| compound | space group | case | theory | theoretical absorber band gap in the cell [eV] |
|---|---|---|---|---|
| MgIn2Te4 | I-4 | light: 520, lifetime: 1, gap: G0W0, bands: semilocal | G₀W₀@r2SCAN, with r2SCAN's spin-orbit correction | 2.10 |